DFT results

r²SCAN predicts that In migration by the vacancy mechanism in CuAl2 in I4/mcm (on Al's site, paired with a vacancy of Al) has an In magnetic moment at the saddle point of 0.0 μ_B, a saddle-point relaxation volume of 8.1 Å³, a d_min(In-Cu) at the TS of 2.48 Å and a d_min(In-Al) at the TS of 2.71 Å.

r²SCAN gives In interstitial in a-Ti37Al27C36 (initial guess: largest voids, structure relaxed, mean across sites) (remark: a learned potential made the glass) an In magnetic moment at the energy minimum of 0.0 μ_B and a shortest interatomic distance from In after relaxation of 2.53 Å.